First-principles data

NbZrHf2Si4 in Pmm2 was studied in PET-MAD-S 1.6 (machine-learned potential), where its V/N equals 17.4 Å³/atom. Within MACE-MPA-0 (machine-learned potential), ScFeO3 in R32 (remark: not the ground state) is found to have a V/N of 11.4 Å³/atom. Li2SrTa2Te7 in I4/mmm was studied in GGA-PBEsol, where its V/N equals 27.2 Å³/atom. MoNbS4 in P-6m2 was studied in PBE+D3(BJ), where its V/N equals 17.9 Å³/atom.